Computed values

CoAuO$_{2}$ (R-3m, rhombohedral), wavelength: 530, thickness: 600, diameter: 10, bias: 0.5, gap: HSE06, bands: semilocal by AMSET (on r²SCAN+U's bands) -> photodiode electron mobility μ$_{n}$ 305.1 cm2/V·s, mobility μ$_{p}$ of holes in the photodiode material 383.2 cm2/V·s
RbMgAsO$_{4}$ (P2$_{1}$/m, monoclinic) by AMSET (on r²SCAN's bands) -> photodiode electron mobility μ$_{n}$ 18.6 cm2/V·s, mobility μ$_{p}$ of holes in the photodiode material 0.8 cm2/V·s
NaSbTeO$_{6}$ (P321, trigonal), wavelength: 248, thickness: 2000, diameter: 80, bias: 5, gap: HSE06, bands: semilocal by AMSET (on r²SCAN's bands) -> photodiode electron mobility μ$_{n}$ 106.7 cm2/V·s, mobility μ$_{p}$ of holes in the photodiode material 1.3 cm2/V·s
cubic K$_{2}$Sn$_{2}$O$_{3}$, wavelength: 580, thickness: 600, diameter: 10, bias: 0.5, gap: G0W0, bands: semilocal by AMSET (on r²SCAN's bands) -> photodiode electron mobility μ$_{n}$ 34.8 cm2/V·s, mobility μ$_{p}$ of holes in the photodiode material 208.4 cm2/V·s
BiInSe$_{3}$ (R3m, rhombohedral) by AMSET (on HSE06's bands) -> photodiode electron mobility μ$_{n}$ 63.6 cm2/V·s, mobility μ$_{p}$ of holes in the photodiode material 45.3 cm2/V·s
BaGe$_{2}$PN$_{5}$ (Pna2$_{1}$, orthorhombic) by AMSET (on r²SCAN's bands) -> photodiode electron mobility μ$_{n}$ 63.1 cm2/V·s, mobility μ$_{p}$ of holes in the photodiode material 7.6 cm2/V·s
MgSiAs$_{2}$ (magnesium silicon arsenide) (C222, orthorhombic), wavelength: 850, thickness: 600, diameter: 5, bias: 1.2, gap: HSE06, bands: hse06, shift: -0.3 by AMSET (on HSE06's bands) (remark: with an input set by hand) -> photodiode electron mobility μ$_{n}$ 665.1 cm2/V·s, mobility μ$_{p}$ of holes in the photodiode material 305.7 cm2/V·s
Bi$_{2}$SnS$_{4}$ (P6$_{3}$mc, hexagonal), wavelength: 940, thickness: 800, diameter: 10, bias: 2.8, gap: HSE06, bands: hse06 by AMSET (on HSE06's bands) -> photodiode electron mobility μ$_{n}$ 76.0 cm2/V·s, mobility μ$_{p}$ of holes in the photodiode material 19.5 cm2/V·s
MgGe$_{2}$As$_{2}$Se$_{2}$ (R-3m, rhombohedral), wavelength: 850, thickness: 1500, diameter: 30, bias: 3, gap: HSE06, bands: hse06 by AMSET (on HSE06's bands) -> photodiode electron mobility μ$_{n}$ 2441.2 cm2/V·s, mobility μ$_{p}$ of holes in the photodiode material 156.4 cm2/V·s
Tl$_{2}$HgS$_{4}$ (I-4, tetragonal), wavelength: 940, thickness: 800, diameter: 10, bias: 2.8, gap: HSE06, bands: hse06, shift: -0.25 by AMSET (on HSE06's bands) (remark: with an input set by hand) -> photodiode electron mobility μ$_{n}$ 234.7 cm2/V·s, mobility μ$_{p}$ of holes in the photodiode material 20.8 cm2/V·s
CaO (quicklime), wavelength: 193, thickness: 2000, diameter: 50, bias: 3, gap: HSE06, bands: semilocal by AMSET (on r²SCAN's bands) -> photodiode electron mobility μ$_{n}$ 64.2 cm2/V·s, mobility μ$_{p}$ of holes in the photodiode material 16.4 cm2/V·s
Ga4Se3S (P63/mmc), wavelength: 405, thickness: 500, diameter: 20, bias: 1.2, gap: HSE06, bands: semilocal by AMSET (on r²SCAN's bands) -> photodiode electron mobility μ$_{n}$ 225.6 cm2/V·s, mobility μ$_{p}$ of holes in the photodiode material 90.3 cm2/V·s
LaBi$_{2}$O$_{3}$Cl$_{3}$ (P4/nmm, tetragonal), wavelength: 248, thickness: 2000, diameter: 80, bias: 5, gap: HSE06, bands: semilocal by AMSET (on r²SCAN's bands) -> photodiode electron mobility μ$_{n}$ 19.9 cm2/V·s, mobility μ$_{p}$ of holes in the photodiode material 1.2 cm2/V·s
TlMg$_{2}$SbO$_{6}$ (P-1, triclinic) by AMSET (on r²SCAN's bands) -> photodiode electron mobility μ$_{n}$ 108.9 cm2/V·s, mobility μ$_{p}$ of holes in the photodiode material 2.4 cm2/V·s
Zn6Ge5SiAs12 (I-4) by AMSET (on r²SCAN's bands) -> photodiode electron mobility μ$_{n}$ 9855.7 cm2/V·s, mobility μ$_{p}$ of holes in the photodiode material 685.8 cm2/V·s
As2TeO8 (Cc), wavelength: 266, thickness: 1200, diameter: 40, bias: 3, gap: HSE06, bands: semilocal by AMSET (on r²SCAN's bands) -> photodiode electron mobility μ$_{n}$ 67.7 cm2/V·s, mobility μ$_{p}$ of holes in the photodiode material 1.9 cm2/V·s
LuYInSbO7 (Imma), wavelength: 248, thickness: 2000, diameter: 50, bias: 3, gap: HSE06, bands: semilocal by AMSET (on r²SCAN's bands) -> photodiode electron mobility μ$_{n}$ 57.6 cm2/V·s, mobility μ$_{p}$ of holes in the photodiode material 8.0 cm2/V·s
YScGaSbO$_{7}$ (Ima2, orthorhombic), wavelength: 248, thickness: 2000, diameter: 50, bias: 3, gap: HSE06, bands: semilocal by AMSET (on r²SCAN's bands) -> photodiode electron mobility μ$_{n}$ 49.0 cm2/V·s, mobility μ$_{p}$ of holes in the photodiode material 10.7 cm2/V·s
Sc3InO6 (Ibca), wavelength: 193, thickness: 1200, diameter: 40, bias: 3, gap: HSE06, bands: semilocal by AMSET (on r²SCAN's bands) -> photodiode electron mobility μ$_{n}$ 136.7 cm2/V·s, mobility μ$_{p}$ of holes in the photodiode material 7.3 cm2/V·s
h-MgO (P63/mmc), wavelength: 213, thickness: 1000, diameter: 30, bias: 2, gap: HSE06, bands: semilocal by AMSET (on r²SCAN's bands) -> photodiode electron mobility μ$_{n}$ 262.6 cm2/V·s, mobility μ$_{p}$ of holes in the photodiode material 47.6 cm2/V·s
NaSiB$_{3}$ (R-3m, rhombohedral), wavelength: 355, thickness: 2000, diameter: 50, bias: 3, gap: HSE06, bands: semilocal, shift: -0.2 by AMSET (on r²SCAN's bands) (remark: with an input set by hand) -> photodiode electron mobility μ$_{n}$ 27.6 cm2/V·s, mobility μ$_{p}$ of holes in the photodiode material 51.1 cm2/V·s
Cu$_{2}$HgSiTeS$_{3}$ (Cm, monoclinic) by AMSET (on HSE06's bands) -> photodiode electron mobility μ$_{n}$ 154.5 cm2/V·s, mobility μ$_{p}$ of holes in the photodiode material 28.1 cm2/V·s
RuAs$_{4}$ (P2$_{1}$/c, monoclinic), wavelength: 980, thickness: 1000, diameter: 20, bias: 1, gap: HSE06, bands: hse06 by AMSET (on HSE06's bands) -> photodiode electron mobility μ$_{n}$ 330.2 cm2/V·s, mobility μ$_{p}$ of holes in the photodiode material 367.6 cm2/V·s
SrLaGaSnO6 (P21), wavelength: 248, thickness: 2000, diameter: 50, bias: 3, gap: HSE06, bands: semilocal, shift: 0.2 by AMSET (on r²SCAN's bands) (remark: with an input set by hand) -> photodiode electron mobility μ$_{n}$ 75.6 cm2/V·s, mobility μ$_{p}$ of holes in the photodiode material 5.3 cm2/V·s